DFT results

The ligand transfer O* + SiF4 → O-SiF3* + F*, which hands F to a top Y atom (originally bonded to 5 O) on clean Y₂O₃(111) slab with the bixbyite structure (1.94 nm² cell) was studied in transition-state theory on RPBE//r2SCAN+rVV10 (remark: not checked against measurements; the barrier may be largely the molecule's release from another site; the ligand ends on another atom), where its common logarithm of the elementary-step rate constant in s⁻¹ at 150 °C, referenced to the adsorbed state equals 10.7, its common logarithm of the elementary-step rate constant in s⁻¹ at 250 °C, referenced to the adsorbed state equals 11.2 and its common logarithm of the elementary-step rate constant in s⁻¹ at 350 °C, referenced to the adsorbed state equals 11.6.

Within r2SCAN on HSE06 geometries, an Y–vacancy defect pair (Y(Hf)–V(O)) in orthorhombic hafnium oxide (HfO₂) (Pca2₁) (charge +2, spin 1/2, on the O site with 3 Hf at a mean 2.10 Å, about C1 symmetry, nucleus: Hf with 7 O at 2.01 to 2.25 Å, 3.09 Å from the atom with the most spin) (remark: the electron may be partly the host's own; the isotropic part lacks core polarization) is found to have an isotropic hyperfine coupling constant of ¹⁷⁷Hf of -6.67 MHz and an axial part (A∥ − A_iso)/2 of the ¹⁷⁷Hf hyperfine tensor of -0.18 MHz.

Within r²SCAN, an O vacancy plus added H and F near the interface between amorphous HfO₂ and the amorphous InGaZnO₄ beneath it (0.0 Å into the amorphous HfO2 from interface 1) (remark: one site in one model; includes a wider rearrangement of the stack; a lower structure may be missing; not checked against measurements) is found to have an energy to remove the bound H and F as free atoms at constant charge +2 of 8.00 eV, an atomic binding energy of H plus F (positive if bound), E_F at the VBM of amorphous InGaZnO₄ of 8.00 eV, an energy released on binding a free H atom and a free F atom, E_F at mid-gap of a-InGaZnO₄ of 8.00 eV and a binding energy of one H and one F atom with respect to free atoms, positive for bound, Fermi level at the amorphous InGaZnO₄ conduction-band edge of 8.00 eV.

Ta-O bond breaking by HF(aq) in Ta₂O₅ modeled as a TaO(OH)₂-OTaO(OH)₂ cluster (1 further explicit water, etchant at 1 mol/L, a path on which the metal first binds the new group) was studied in ωB97M-V/SMD//B3LYP-D4 (remark: this method missed its lab check; the change with temperature is unreliable; the metal has fewer neighbors than in many solids, so may react far more easily than its film; the metal may hold too few waters; ωB97M-V's barriers on metals are below measured ones; forms with a further bridge, which can be much lower, were left out), where its ΔG‡ at 80 °C (maximum rise in G from the reactants or any prior minimum) equals 58.7 kJ/mol and its decadic logarithm of the Eyring–Polanyi rate per bond in s⁻¹ at 80 °C with etchant at 1 mol dm⁻³ equals 4.2.

The band of the Mo-S stretch of SH bonded to Mo (mixed with the Mo-Cl stretch of Cl bonded to Mo; one mode per cell) at the reacting site after the step O-MoCl4* + H2S → O-MoCl3(SH)* + HCl (earlier: MoCl5 binds at O-H and loses Cl as HCl) on OH-terminated α-cristobalite SiO₂(101) with 4.9 single Si-OH groups per nm² (1.6 nm² cell) was studied in r2SCAN+rVV10 (remark: not checked against measurements; the product may have lower forms), where its IR intensity per cell from the dynamic dipole normal to the surface equals 0.4 km/mol.

Within r²SCAN, a Ga atom (bonded to 6 O; to 4 O without the defect; 2.60 Å from the defect) at interstitial H (charge -1; as a hydroxyl; nearest metals Zn at 2.3 Å, Zn at 2.4 Å, In at 2.6 Å, Ga at 2.6 Å and Ga at 2.7 Å) in amorphous mixed oxide of indium, gallium and zinc in the atomic proportions 2:3:1 (remark: such values missed their lab check; a learned potential made the glass; metals trap two of the electrons, and in HSE06 such forms are almost never as stable as charge +1; includes a lasting rearrangement of the glass) is found to have a nuclear quadrupole coupling constant C_Q of ⁷¹Ga of -8.9 MHz and an EFG asymmetry parameter η of 0.49.

an excess oxygen atom in a-Ni₅₅W₄₅ (in one cell, at the highest saddle of the easiest endless path, with nearby atoms Ni 1.85, W 2.04, W 2.05, W 2.07, Ni 2.14, W 2.49 Å away, without zero-point energy) was studied in RPBE on rescaled r2SCAN geometries (remark: not checked against measurements; for H in metallic glasses such barriers are mostly above the measured ones; a learned potential made the glass), where its E_a,perm (per atom, vs. triplet O₂ gas) equals 0.07 eV.

Within rev-vdW-DF2, iron cluster (n = 3) on a bare AlN(101̄0) substrate (lowest form found, unreacted with the surface) (remark: the same calculation in r2SCAN+rVV10 missed its lab check) is found to have an energy released per atom when isolated adatoms aggregate into the cluster (positive if exothermic) of 0.83 eV, a dissociation energy for loss of one atom as an isolated adatom of 0.98 eV, an E/atom above the bulk metal of 1.66 eV and a binding energy per atom relative to free atoms (positive = bound) of 3.37 eV.

Within DFT-LDA, ferroelectric Pca21-phase ZrO₂ with uncompensated V_O (1.56% of O sites) (clamped to the polar phase's (001) plane at 0% biaxial strain, in its own lowest orientation, Zr32O63 cell) (remark: not checked against measurements) is found to have a total energy difference with respect to the Pca2_1 ferroelectric film of 0.0 meV per formula unit.

Within ωB97M-V//ωB97X-D3(BJ), O + Ga(CH₃)₃ → OH + Ga(CH₂)(CH₃)₂ (abstraction, gas phase) is found to have an Eckart tunneling coefficient of the highest-lying transition state at 100 °C of 1, an Eckart tunneling coefficient of the highest-lying transition state at 200 °C of 1, an Eckart tunneling coefficient of the highest-lying transition state at 300 °C of 1 and an Eckart tunneling coefficient of the highest-lying transition state at 400 °C of 1.

An O atom (bonded to C, and to In of the surface; accepting an H bond from O) of intact adsorbed hexafluoroacetylacetone (enol) on clean In₂O₃(111) (bixbyite, space group Ia-3) (coverage 0.56 per nm²) was studied in r2SCAN on r2SCAN+rVV10 geometries, where its Bader atomic charge q(O) in the electronic ground state equals -1.24 e, its Bader charge on O in the core-hole state, including the charge of the hole equals -0.73 e and its Bader electrons gained by the adsorbate upon core-hole creation (overestimates the charge transfer) equals 0.24.

Within r2SCAN on r2SCAN+rVV10 geometries, the reaction Si-CH3 + HBr → Si-Br + CH4 of one molecule with one Si-CH3 bond in porous organosilicate glass (SiCOH) with two methyl groups to three Si (modelled as Si27C18O45H54) (at one 1.84 Å bond picked for a low transition state, with the attacked Si bonded to 3 O and 1 C, and the leaving C to 3 H and 1 Si at angles of 111°, 111° and 112° to the bond) (remark: not checked against measurements; the glass is a bond-switching model) is found to have an E(pre-reaction complex) − E(empty glass) − E(free molecule) of -0.22 eV.

Within LAK ΔSCF on r2SCAN geometries, a Zn atom (neighbours O at 1.90, 1.96, 2.03 and 2.08 Å; nearest metal Zn at 2.68 Å; 3.79 Å from the defect) at interstitial H (charge +1; as a hydroxyl; nearest metals Zn at 2.4 Å, Zn at 2.5 Å, Zn at 2.5 Å, In at 2.6 Å and In at 3.0 Å) in amorphous mixed oxide of indium, gallium and zinc in the atomic proportions 2:1:2 (remark: not checked against measurements; a learned potential made the glass; includes a lasting rearrangement of the glass; without the cell's charged background, about 0.2 eV higher per unit of positive charge) is found to have a ΔBE(Zn 2p) relative to the Zn mean in the defect-free film of -0.14 eV.

Within PBEsol ΔSCF on r2SCAN+rVV10 geometries, a surface Ti atom (bonded to 4 O, and to O of the adsorbate; 1.6 Å below the adsorbate-free surface's top heavy atom) beside intact adsorbed butanal on hydroxylated anatase TiO2(001), with 4.7 terminal OH per nm² (coverage 0.78 per nm²) (remark: the real surface's full reconstruction is left out; its calibration, in a metal, may not carry over; at best metastable, as a reacted form is lower; a bond of the surface opens; less sure for a transition metal in a compound) is found to have a Ti 2p3/2 binding energy (referenced to the vacuum level of the adsorbate-free surface, calibrated to one measured line) of 462.72 eV.

Within LAK + defect scattering theory, Ge on Si's site near Si on Ni's site in NiSi2 (Fm-3m) (remark: not checked against measurements; the real crystal may never be dilute in its defects) is found to have a dilute-limit defect resistivity per at.% of 17.2 μΩ cm per at.%.

Within r²SCAN, In impurity in hexagonal niobium nitride (NbN) (P6̄m2) (rich limits set by the pure elements or spontaneous vacancies, ignoring other compounds) (remark: not checked against measurements) is found to have an equilibrium interstitial diffusion activation energy Q in the Nb-rich limit, measured from its lowest-energy site of 11.78 eV and an equilibrium interstitial diffusion activation energy Q in the N-rich limit, measured from its lowest-energy site of 14.44 eV.

Within DD-PBE0 on HSE06 geometries, an Al–vacancy defect pair (Al(Si)–V(O)) in zircon-type ZrSiO₄ (charge 0, spin 1/2, about Cs symmetry, nucleus: Zr with 7 O at 2.09 to 2.23 Å, 3.07 Å from the atom with the most spin) (remark: the isotropic part is numerically unsure by about 3 MHz; the isotropic part lacks core polarization) is found to have an isotropic hyperfine parameter a for zirconium-91 of -1.03 MHz.

a t-Hf₀.₅Zr₀.₅O₂ (101) slab in vacuum (P42/nmc, 6 cation layers) (indexed on a 3.6 × 3.6 × 5.2 Å cell, Hf and Zr in alternate planes, bare, doped with 2 Lu for Hf and 1 O vacancy per 45 Å² cell, dopants in the second cation layer) was studied in r2SCAN+rVV10 (remark: not checked against measurements), where its avg. effective CN of Lu equals 7.5, its average nearest-neighbor bond length of Lu equals 2.276 angstrom, its mean Bader charge q_B of lutetium equals 2.15 e, its shortest Lu–Lu distance equals 3.61 angstrom, its d_min(Lu–V_O) equals 4.05 angstrom and its mean Δ(bond vector) far from dopants equals 0.02 angstrom.

Within rev-vdW-DF2//r2SCAN+rVV10, a neutral Te atom on As's site in adsorbate-free AlAs(110) (1.36 nm² cell) (remark: r2SCAN+rVV10 missed its lab check) is found to have an E_seg (layer 6 → top layer), negative if favorable of -0.92 eV, a segregation energy from the sixth atomic layer to the second atomic layer, negative if favourable of -0.34 eV, an E(layer 3) − E(layer 6) of -0.38 eV and a segregation energy from the sixth to the fourth atomic layer, negative if favourable of -0.21 eV.

A surface Rh atom (bonded to 9 Rh, and to C and Ru of the adsorbate; 0.3 Å above the adsorbate-free surface's top heavy atom) beside intact adsorbed RuCp2 on clean Rh(111) (coverage 1.01 per nm²) was studied in RPBE ΔSCF on r2SCAN+rVV10 geometries (remark: its lab check passed, but had no case like this; partly dissociated, with a bond stretched by over 18%; at best metastable, as a reacted form is lower), where its Rh 3d5/2 binding energy (referenced to the Fermi level, calibrated to one measured line) equals 306.98 eV and its Rh 3d5/2 binding energy shift relative to the substrate peak equals -0.24 eV.

Within HISS, F occupying the oxygen site in underdense a-InGaZnO₄ (ρ = 4.75 g cm⁻³) (mean over sites) (remark: a learned potential made the glass; not checked against measurements) is found to have a Fermi level, counted upwards from the conduction band minimum, at which the ion takes two electrons and parts into a neutral O vacancy and a distant ion (charge +1) of 0.02 eV.

Within r²SCAN, a Zn atom (bonded to 4 O; 3.85 Å from the defect) at an O vacancy holding one H (charge +1; as H on metal; the missing O was bonded to 3 In and 1 Zn; nearest metals In at 2.2 Å, In at 2.3 Å, Zn at 2.5 Å, In at 2.6 Å and Ga at 3.3 Å) in amorphous mixed oxide of indium, gallium and zinc in the atomic proportions 4:1:1 (remark: such values missed their lab check; a learned potential made the glass) is found to have a zinc-67 quadrupolar coupling C_Q of -30.3 MHz and an EFG asymmetry parameter η of 0.64.

Within HSE, a vacancy–H defect pair (V(Al)–Hᵢ) in theta-alumina (charge +1, spin 3/2, on the Al site with 4 O at a mean 1.77 Å, about Cs symmetry, nucleus: O with 2 Al at 1.91 Å, with the most spin) is found to have a principal component of A(¹⁷O) with the smallest absolute value of 28.6 MHz, a ¹⁷O principal hyperfine coupling constant (middle by magnitude) of 29.2 MHz, a ¹⁷O HFC principal value A_ii (greatest in magnitude) of -104 MHz and a core-polarization contribution to the ¹⁷O isotropic hyperfine coupling constant of 37.6 MHz.

Within r2SCAN+rVV10, a gain peak (mostly the symmetric N-H stretch of NH2 bonded to Si) in the infrared difference spectrum (after less before, reacting groups only, field normal to the surface, 20 cm-1 line width) of the step N-H* + HfCl4 → N-HfCl3* + HCl on Si(100)-(2×1), with one NH2 and one H on each dimer, and every NH2 on the same side of the row (1.2 nm² cell) (remark: not checked against measurements; the product may have lower forms) is found to have an IR intensity gain per cell, expressed as a single line of equal peak height of 2.4 km/mol.

Within harmonic transition-state theory on r2SCAN+rVV10//rev-vdW-DF2, loss of one H atom from adsorbed CH₂CHCH₂ to the surface, forming CH₂CHCH* and H*, on Al-terminated Ni₂Al₃(101̄1) (remark: the same calculation in rev-vdW-DF2 missed its lab check on barriers) is found to have a log10(k_f/s⁻¹) at 200 °C of 0.2, a log10(k_f/s⁻¹) at 300 °C of 2.5, a log10(k_f/s⁻¹) at 400 °C of 4.2 and a log10 of the site-normalized backward rate constant in s⁻¹ at unit coverages, 300 °C of 2.1.

An In atom (neighbours O at 2.14, 2.14, 2.22, 2.22 and 2.53 Å; H at 1.91 Å; nearest metal Ga at 3.00 Å; 1.91 Å from the defect) at an O vacancy holding two H (charge 0; as two H on metals; the missing O was bonded to 2 In and 1 Ga; nearest metals Ga at 2.0 Å, In at 2.0 Å, In at 2.2 Å, Ga at 3.2 Å and Ga at 3.4 Å) in amorphous mixed oxide of indium, gallium and zinc in the atomic proportions 3:2:1 was studied in HSE06 on r2SCAN geometries (remark: such values missed their lab check, which had only other elements; a learned potential made the glass; the sign means little, as η is near 1), where its ¹¹⁵In NQCC (C_Q) equals 107 MHz and its EFG asymmetry parameter η equals 0.99.

HF₂⁻ attack on a HfF₃-OHf(OH)₃ cluster representing HfO₂ with Hf–O bond rupture in aqueous medium (3 further explicit waters, etchant at 1 mol/L, a path on which the metal first binds the new group) was studied in ωB97M-V/SMD//B3LYP-D4 (remark: this method missed its lab check; includes the metal's uptake of water; the metal may hold too few waters; forms with a further bridge, which can be much lower, were left out), where its relative free energy of the product complex (PC) at 25 °C, with the sum of the isolated reactants set to zero equals -194.9 kJ/mol.

An Al atom (bonded to 4 O at 1.73 to 1.85 Å; 2.1 Å from the defect's centre; 5.1 Å into the amorphous Al2O3 from the interface) at an O vacancy (charge +2; 5.2 Å into the amorphous Al2O3 from the interface) in a stack of amorphous In₃GaZn₂O₈ with an amorphous Al₂O₃ overlayer was studied in HSE (remark: one small model of the interface; includes a wider rearrangement of the stack), where its ground-state intrinsic atomic orbital (IAO) charge on the aluminum atom equals 1.36 e.

Si–O bond cleavage by aqueous F⁻ in the low-k organosilicate cluster model Si(CH₃)(OH)₂-OSiH₃ (2 further explicit waters, etchant at 1 mol/L, associative path) was studied in PBE0-D3(BJ)/SMD//B3LYP-D4 (remark: this method missed its lab check), where its ΔG‡ at 25 °C (maximum rise in G from the reactants or any prior minimum) equals 52.1 kJ/mol and its decadic logarithm of the Eyring–Polanyi rate per bond in s⁻¹ at 25 °C with etchant at 1 mol dm⁻³ equals 3.7.

Within r²SCAN, the Cu(111)/Si-terminated 3C-SiC(111) coincidence interface containing Ge (one solute atom per 0.72 nm², matched at 13:9 surface cells, rotated by 13.9°, SiC strained by -1.4% and -1.4%) (remark: this method missed its lab check; an idealized interface, with no sites tried inside the SiC; the conductor would break within itself first) is found to have an effect of solute on work of separation, per solute atom, Rice-Wang (positive = cohesion-enhancing, negative = embrittling), Cu-side fracture surface carrying the solute of -0.38 eV and a change in ideal work of separation per area, solute remaining on the Cu surface of -0.08 J m-2.

Within ωB97M-V//r2SCAN+rVV10, the ligand transfer F* + AlCl3 → Cl* + AlFCl2, which hands Cl to the added Al atom (originally bonded to 5 F) on α-AlF₃(011̄2) with one extra AlF₃ formula unit (1.92 nm² cell) (remark: not checked against measurements) is found to have an energy of the most strongly bound state found relative to the separated reactants of -2.72 eV and an energy change from the most tightly bound state found to the separated products of 2.78 eV.

an added Fe atom in a-HfO₂ (charge 0, mean over cells' lowest sites) was studied in r²SCAN (remark: not checked against measurements; a learned potential made the glass; charge or spin leaves the guest in some cells; the glass settled further in some cells), where its dissolution energy relative to bulk Fe equals 2.39 eV and its solution energy relative to a free Fe atom equals -2.24 eV.